Simulation summary

orthorhombic SrBr2 in Pnma, (100)-oriented surface by r²SCAN → ionisation energy 7.13 eV
triclinic P2Cl4 in P-1, (010)-oriented surface by r2SCAN+rVV10 → ionisation energy 5.89 eV
trigonal ordered CdSe0.8S0.2 in P3m1, (11-20)-oriented surface by r2SCAN+rVV10 → ionisation energy 6.08 eV
monoclinic HAsO3 in P2_1/c, (100)-oriented surface by r2SCAN+rVV10 → ionisation energy 9.44 eV
orthorhombic TiBi2O5 in Cmc2_1, (310)-oriented surface by r2SCAN+rVV10 → ionisation energy 7.00 eV
cubic UNiBa2O6 in Fm-3m, (110)-oriented surface by r2SCAN+U → ionisation energy 5.40 eV
tetragonal ordered Ba0.5Ca0.5Te2 in I422, (112)-oriented surface by r²SCAN → ionisation energy 4.00 eV
β-MoMgO4, (110)-oriented surface by r²SCAN → ionisation energy 7.16 eV
orthorhombic MgSrF4 in Cmc2_1, (010)-oriented surface by r²SCAN → ionisation energy 8.45 eV
tetragonal In2ZnGeN4 in I-42m, (102)-oriented surface by r²SCAN → ionisation energy 5.25 eV
orthorhombic YLaO3 in Ibca, (111)-oriented surface by r²SCAN → ionisation energy 5.08 eV
monoclinic PmTl3S3 in P2_1/m, (001)-oriented surface by r2SCAN+rVV10 (remark: 4f levels left out) → ionisation energy 4.79 eV
wurtzite BeO in P63mc, (10-10) surface by r²SCAN → ionisation energy 7.35 eV
ScInTe2 in R-3m, (0001) surface by r2SCAN+rVV10 → ionisation energy 3.61 eV
rhombohedral Ba2O3H2 in R-3m, (0001)-oriented surface by r²SCAN → ionisation energy 4.21 eV
α-Hg3S2Cl2 in I2_13, (100)-oriented surface by r2SCAN+rVV10 → ionisation energy 6.66 eV